When rhombohedral Bi3Pt2Sb [#148] is calculated with PET-MAD-S 1.6 (machine-learned potential), the enthalpy of formation is -0.32 eV/atom.
We ran r2SCAN+D4 on trigonal AlBiS3 [#156] (remark: doubtful: it includes the strain energy of another functional's geometry) and found that its enthalpy of formation is -0.80 eV/atom.
When rhombohedral GaInSSe [#160] is calculated with r2SCAN+D3(BJ), the enthalpy of formation is -0.69 eV/atom.
When In2TeSe [R3m] is calculated with PBE+D3(BJ), the enthalpy of formation is -0.36 eV/atom.